Task: estimate the rMS-RPBEl result for YMg2Sr [Fm-3m, #225].
Answer: near-Fermi-level density of states (DOS, window half-width ≈ 0.2 eV) 0.951 states/eV per atom and ⟨vF⟩ 3.944 10⁵ m/s

Task: estimate the optB86b-vdW result for ZnTi4 [I4/mmm, #139] (biaxially strained by -1.2% in the (100) plane).
Answer: near-Fermi-level density of states (DOS, window half-width ≈ 0.2 eV) 1.321 states/eV per atom

Q: What does r²SCAN give for PdPtSi4 [P4/mmm, #123] (15 GPa)?
A: The near-Fermi-level density of states (DOS, window half-width ≈ 0.2 eV) is 0.186 states/eV per atom.

Task: estimate the HSE12 result for Sr2SiAl7 [P-4m2, #115].
Answer: near-Fermi-level density of states (DOS, window half-width ≈ 0.2 eV) 0.215 states/eV per atom

Q: What does r2SCAN+SOC give for GaPd2Y3 [P4/mmm, #123]?
A: The near-Fermi-level density of states (DOS, window half-width ≈ 0.2 eV) is 0.523 states/eV per atom.

Q: What does optB88-vdW give for MgHfIr2 [Fm-3m]?
A: The near-Fermi-level density of states (DOS, window half-width ≈ 0.2 eV) is 0.126 states/eV per atom.

Task: estimate the GGA-PBEsol result for Hf2NSe [R3m].
Answer: near-Fermi-level density of states (DOS, window half-width ≈ 0.2 eV) 0.560 states/eV per atom, ⟨vF⟩ 4.815 10⁵ m/s, Voigt–Reuss–Hill shear modulus 89.78 GPa, E_VRH 230.3 GPa, second-order elastic constant C11 274.1 GPa and second-order elastic constant C12 95.86 GPa

Task: estimate the TM result for CoTi4P [I422, #97].
Answer: near-Fermi-level density of states (DOS, window half-width ≈ 0.2 eV) 1.289 states/eV per atom